Computed values

Compound, Symmetry, Case, Functional, Remark, Defect formation energy [eV]
Hf3TaAl2C2, P3m1, "neutral hafnium vacancy (site 1 of 3), 32 atoms per supercell, pure elements as reference", SCAN, doubtful: it includes the strain energy of another functional's geometry, 4.63
Ba2Ta5O9, P4/mmm, "neutral barium vacancy, 32 atoms per supercell, pure elements as reference", MACE-MPA-0 (machine-learned potential), -, 2.20